VCu₂TeS₃ in Cm, biaxial ε_∥ = +0.75%, (001) plane / r2SCAN+D3(BJ) / density of states within about 0.2 eV of the Fermi level 0.541 states/eV per atom / energy relative to the unstrained cell 0.601 meV/atom / mean in-plane stress, positive in tension 0.645 GPa